{"formula": "monoclinic HfO2", "sg": "P21/c", "case": "Sn on Hf's site next to Sn on Hf's site, charge -1, spin 1/2, about C1 symmetry, nucleus: O with 3 Hf at 2.12 to 2.20 Å and 1 Sn at 2.36 Å, 2.36 Å from the atom with the most spin", "xc": "DD-PBE0 on HSE06 geometries", "remark": "this charge is never the stable one", "¹⁷O Fermi contact term [MHz]": -55.9, "anisotropic ¹⁷O hyperfine coupling constant b (A∥ = a + 2b) [MHz]": -8.81, "spin-up minus spin-down electron count in the atom's Voronoi cell [electrons]": 0.070}
{"formula": "α-Al2O3", "sg": "R-3c", "case": "C on O's site next to Y on Al's site, charge -1, spin 1/2, about C1 symmetry, nucleus: O with 4 Al at 1.85 to 1.96 Å, 2.65 Å from the atom with the most spin", "xc": "r2SCAN on HSE06 geometries", "remark": "in a test radical the isotropic part was over 25% off the all-electron value", "¹⁷O Fermi contact term [MHz]": -25.2, "anisotropic ¹⁷O hyperfine coupling constant b (A∥ = a + 2b) [MHz]": -4.57}
{"formula": "β-Ga2O3", "sg": "C2/m", "case": "Al on Ga's site next to Fe on Ga's site, charge 0, spin 5/2, on the Ga site with 6 O at a mean 2.00 Å and the Ga site with 6 O at a mean 2.00 Å, about C1 symmetry, nucleus: O with 2 Ga at 1.87 to 2.01 Å, 1 Al at 2.00 Å and 1 Fe at 2.13 Å, 2.13 Å from the atom with the most spin", "xc": "r2SCAN on HSE06 geometries", "remark": "in a test radical the isotropic part was over 25% off the all-electron value", "¹⁷O Fermi contact term [MHz]": -10.6, "anisotropic ¹⁷O hyperfine coupling constant b (A∥ = a + 2b) [MHz]": -2.79}
{"formula": "zirconium(IV) silicate", "sg": "I4_1/amd, tetragonal", "case": "(Y_{Zr}–Y_{Zr}) defect complex, charge -1, spin 1/2, about Cs symmetry, nucleus: O with 1 Si at 1.68 Å and 2 Y at 2.34 to 2.47 Å, with the most spin", "xc": "r2SCAN on HSE06 geometries", "remark": "in a test radical the isotropic part was over 25% off the all-electron value", "¹⁷O Fermi contact term [MHz]": -64.6, "anisotropic ¹⁷O hyperfine coupling constant b (A∥ = a + 2b) [MHz]": -86.3}
{"formula": "rutile germanium oxide", "case": "Tc_{Ge}, charge +2, spin 1/2, about D2h symmetry, nucleus: O with 3 Ge at 1.89 to 1.90 Å, 3.44 Å from the atom with the most spin, mean of 4 alike", "xc": "r2SCAN on HSE06 geometries", "remark": "in a test radical the isotropic part was over 25% off the all-electron value", "¹⁷O Fermi contact term [MHz]": -6.46, "anisotropic ¹⁷O hyperfine coupling constant b (A∥ = a + 2b) [MHz]": -1.99}
{"formula": "monoclinic zirconium oxide", "sg": "P2_1/c, monoclinic", "case": "Ir_{Zr}, charge -2, spin 1/2, about C1 symmetry, nucleus: O with 1 Ir at 1.93 Å and 2 Zr at 2.03 to 2.14 Å, 1.93 Å from the atom with the most spin", "xc": "DD-PBE0 on HSE06 geometries", "remark": "this charge is never the stable one", "¹⁷O Fermi contact term [MHz]": -3.44, "anisotropic ¹⁷O hyperfine coupling constant b (A∥ = a + 2b) [MHz]": -16.0, "¹⁷O nuclear quadrupole coupling e²Qq/h [MHz]": -3.31, "spin-up minus spin-down electron count in the atom's Voronoi cell [electrons]": 0.099}
{"formula": "HfSiO4", "sg": "I41/amd", "case": "Si on Hf's site next to Ti on Hf's site, charge -1, spin 1/2, about Cs symmetry, nucleus: O with 2 Si at 1.64 to 1.69 Å, 2.84 Å from the atom with the most spin", "xc": "PBEsol on HSE06 geometries", "¹⁷O Fermi contact term [MHz]": -13.3, "anisotropic ¹⁷O hyperfine coupling constant b (A∥ = a + 2b) [MHz]": -2.77, "¹⁷O nuclear quadrupole coupling e²Qq/h [MHz]": -7.11, "spin-up minus spin-down electron count in the atom's Voronoi cell [electrons]": 0.025}
{"formula": "anatase titanium(IV) oxide", "sg": "I4_1/amd, tetragonal", "case": "Zn_{Ti}, charge -1, spin 1/2, about C2v symmetry, nucleus: O with 3 Ti at 1.92 to 1.99 Å, 2.7 Å from the atom with the most spin, mean of 4 alike", "xc": "PBEsol on HSE06 geometries", "remark": "this charge is never the stable one", "¹⁷O Fermi contact term [MHz]": -7.54, "anisotropic ¹⁷O hyperfine coupling constant b (A∥ = a + 2b) [MHz]": -10.1, "¹⁷O nuclear quadrupole coupling e²Qq/h [MHz]": -1.09, "spin-up minus spin-down electron count in the atom's Voronoi cell [electrons]": 0.064}
{"formula": "alpha-quartz silicon(IV) oxide", "case": "(Hf_{Si}–Zr_{Si}) defect complex, charge +1, spin 1/2, about C1 symmetry, nucleus: O with 1 Si at 1.62 Å and 1 Zr at 1.93 Å, 2.48 Å from the atom with the most spin", "xc": "r2SCAN on HSE06 geometries", "remark": "in a test radical the isotropic part was over 25% off the all-electron value", "¹⁷O Fermi contact term [MHz]": -23.6, "anisotropic ¹⁷O hyperfine coupling constant b (A∥ = a + 2b) [MHz]": -14.9}
{"formula": "indium gallium zinc oxide", "sg": "P2/m, monoclinic", "case": "vanadium dopant on a Ga site, Ga and Zn ordered in rows, charge 0, spin 1, about Cs symmetry, nucleus: O with 1 V at 1.89 Å, 2 Zn at 1.98 Å and 1 Ga at 2.15 Å, 1.89 Å from the atom with the most spin", "xc": "PBEsol on HSE06 geometries", "¹⁷O Fermi contact term [MHz]": 1.32, "anisotropic ¹⁷O hyperfine coupling constant b (A∥ = a + 2b) [MHz]": -2.44, "¹⁷O nuclear quadrupole coupling e²Qq/h [MHz]": 2.44, "spin-up minus spin-down electron count in the atom's Voronoi cell [electrons]": 0.012}
{"formula": "HfZrO4", "sg": "Pc", "case": "F on O's site next to La on Hf's site, polar orthorhombic phase, Hf and Zr in alternate (001) planes, charge -1, spin 1/2, on the O site with 1 Hf and 2 Zr at a mean 2.11 Å, about C1 symmetry, nucleus: O with 2 Zr at 2.06 to 2.23 Å, 1 Hf at 2.15 Å and 1 La at 2.82 Å, 2.23 Å from the atom with the most spin", "xc": "DFT-HSE06", "¹⁷O Fermi contact term [MHz]": -4.40, "anisotropic ¹⁷O hyperfine coupling constant b (A∥ = a + 2b) [MHz]": -4.71, "¹⁷O nuclear quadrupole coupling e²Qq/h [MHz]": 1.28, "quadrupolar asymmetry parameter η_Q": 0.61, "spin-up minus spin-down electron count in the atom's Voronoi cell [electrons]": 0.060, "s-orbital spin population in the atom's PAW sphere [electrons]": 0.001}
{"formula": "hexagonal lanthanum(III) oxide", "sg": "P-3m1, trigonal", "case": "(Ge_{La}–O_{i}) defect complex, charge +2, spin 1/2, about C1 symmetry, nucleus: O with 1 O at 1.32 Å and 3 La at 2.58 to 3.27 Å, part of the defect and with the most spin", "xc": "DD-PBE0 on HSE06 geometries", "¹⁷O Fermi contact term [MHz]": -40.9, "anisotropic ¹⁷O hyperfine coupling constant b (A∥ = a + 2b) [MHz]": -94.4, "¹⁷O nuclear quadrupole coupling e²Qq/h [MHz]": 16.3, "spin-up minus spin-down electron count in the atom's Voronoi cell [electrons]": 0.530}
{"formula": "rutile tin(IV) oxide", "case": "(N_{O}–N_{O}) defect complex, charge 0, spin 1, about C2h symmetry, nucleus: O with 3 Sn at 2.04 to 2.08 Å, 2.66 Å from the atom with the most spin, mean of 2 alike", "xc": "DFT-HSE06", "¹⁷O Fermi contact term [MHz]": 2.86, "anisotropic ¹⁷O hyperfine coupling constant b (A∥ = a + 2b) [MHz]": -0.59, "¹⁷O nuclear quadrupole coupling e²Qq/h [MHz]": 6.26, "quadrupolar asymmetry parameter η_Q": 0.07, "spin-up minus spin-down electron count in the atom's Voronoi cell [electrons]": 0.000, "s-orbital spin population in the atom's PAW sphere [electrons]": -0.001}
{"formula": "cubic Y2O3", "sg": "Ia-3", "case": "N on O's site next to Si on Y's site, charge +3, spin 1/2, on the Y site with 6 O at a mean 2.28 Å, about C1 symmetry, nucleus: O with 1 Si at 1.66 Å and 3 Y at 2.35 to 2.59 Å, 2.61 Å from the atom with the most spin", "xc": "PBEsol on HSE06 geometries", "¹⁷O Fermi contact term [MHz]": -4.32, "anisotropic ¹⁷O hyperfine coupling constant b (A∥ = a + 2b) [MHz]": -3.77, "¹⁷O nuclear quadrupole coupling e²Qq/h [MHz]": -2.87, "spin-up minus spin-down electron count in the atom's Voronoi cell [electrons]": 0.023}
{"formula": "MgO", "sg": "Fm-3m", "case": "Al on Mg's site next to a vacancy of Mg, charge +1, spin 1, about C2v symmetry, nucleus: O with 5 Mg at 2.02 to 2.06 Å, 3.05 Å from the atom with the most spin, mean of 2 alike", "xc": "DD-PBE0 on HSE06 geometries", "¹⁷O Fermi contact term [MHz]": -3.25, "anisotropic ¹⁷O hyperfine coupling constant b (A∥ = a + 2b) [MHz]": -1.96, "¹⁷O nuclear quadrupole coupling e²Qq/h [MHz]": -0.66, "spin-up minus spin-down electron count in the atom's Voronoi cell [electrons]": 0.040}
{"formula": "sinoite (disilicon dinitride oxide)", "case": "(F_{O}–P_{Si}) defect complex, charge +1, spin 1/2, about C1 symmetry, nucleus: O with 2 Si at 1.61 to 1.63 Å, 4.11 Å from the atom with the most spin", "xc": "r2SCAN on HSE06 geometries", "remark": "in a test radical the isotropic part was over 25% off the all-electron value", "¹⁷O Fermi contact term [MHz]": -4.52, "anisotropic ¹⁷O hyperfine coupling constant b (A∥ = a + 2b) [MHz]": -1.15}
{"formula": "wurtzite ZnO", "sg": "P63mc", "case": "Ag on Zn's site next to N on O's site, charge 0, spin 1, about C1 symmetry, nucleus: O with 3 Zn at 1.93 to 1.94 Å and 1 Ag at 2.25 Å, 3.44 Å from the atom with the most spin", "xc": "PBEsol on HSE06 geometries", "remark": "the ground state is unsure", "¹⁷O Fermi contact term [MHz]": -6.06, "anisotropic ¹⁷O hyperfine coupling constant b (A∥ = a + 2b) [MHz]": -4.70, "¹⁷O nuclear quadrupole coupling e²Qq/h [MHz]": 1.06, "spin-up minus spin-down electron count in the atom's Voronoi cell [electrons]": 0.070}